Simulation summary

Q: What does DFT (r2SCAN) give for Ba2SrCa in Imm2?
A: The near-Fermi-level density of states (DOS, window half-width ≈ 0.4 eV) is 1.385 states/eV per atom.

Task: estimate the GFN1-xTB (tight binding) result for Pb3CdSe2Te2 in R3m (remark: without LO-TO splitting).
Answer: highest Γ-point phonon frequency 177 cm⁻¹

Q: What does MS1 give for KZnP in P-6m2, #187?
A: The formation energy from the elements is -0.46 eV atom⁻¹.

Q: What does PET-OMat-S (machine-learned potential) give for CaZn3Ge in P4mm?
A: The mean atomic volume is 19.2 Å³ per atom.